1. Lu2Pd2In (P4/mbm, tetragonal): DFT-r2SCAN net magnetization 0.00 μ_B/atom
2. Na2MgH4 (I4/mmm, tetragonal): r2SCAN+rVV10 heat of formation -0.30 eV atom⁻¹
3. AgHgI3 (Cc): DFT-HSE06 calculated VBM–CBM gap 2.22 eV
4. BaSrAl8Te14 (P1, triclinic): DFT-r2SCAN electronic part of the relative permittivity at the r²SCAN level 6.73
5. Ba2OsO6 (Fm-3m, cubic): DFT-PBE cell volume per atom 15.8 Å3/atom
6. FeB2O4 (P21/c): r2SCAN+U heat of formation -2.33 eV atom⁻¹
7. NH4CdCl3-type RbSnI3: r2SCAN+rVV10 ρ 4.52 g cm⁻³, E_hull (compound itself excluded from the hull) 15 meV per atom, E_coh per atom 2.74 eV atom⁻¹
8. CsThPS (Pnma, orthorhombic): DFT-r2SCAN ρ 5.43 g cm⁻³, E_coh per atom 4.87 eV atom⁻¹